diffusive transport of zinc along the Ir(111)/TiN(111) coincidence interface (TiN terminated by Ti), matched at 16:13 surface cells, rotated by 13.9°, TiN strained by 0.8% and 0.8%; r²SCAN (remark: this method missed its lab check; an idealized interface; metastable, as the host can rebuild around the defect); Em of the substitutional Zn–Ir vacancy pair along [-101]: 2.56 eV; Em of the substitutional Zn–Ir vacancy pair along [1-21]: 2.56 eV